Within r2SCAN-L, Ru$_3$V$_2$Y (P4/mmm, no. 123) (remark: doubtful: the average over energy may be far from the value at the Fermi level itself, and can even change the other way) is found to have a near-Fermi-level density of states (DOS, window half-width ≈ 0.2 eV) of 0.852 states/eV per atom.
ordered Mg$_2$PdGa$_{0.5}$Al$_{0.5}$ (P$\bar{6}$m2, no. 187) was studied in HSE06 (remark: doubtful: the k-mesh, or the interpolation on it, may be too coarse), where its near-Fermi-level density of states (DOS, window half-width ≈ 0.4 eV) equals 0.279 states/eV per atom.
Within OFR2, RhV$_3$Hf$_2$ (R$\bar{3}$m, no. 166) (-1% biaxial strain parallel to (0001)) is found to have a near-Fermi-level density of states (DOS, window half-width ≈ 0.2 eV) of 0.649 states/eV per atom.
TlLiKP (R3m, no. 160) was studied in PBEsol, where its hole effective mass (harmonic mean over directions) equals 0.550 m₀, its polycrystalline shear modulus in the Voigt-Reuss-Hill approximation equals 12.81 GPa, its Young's modulus (Voigt–Reuss–Hill average) equals 32.48 GPa, its C$_{11}$ equals 51.24 GPa and its C$_{12}$ equals 18.47 GPa.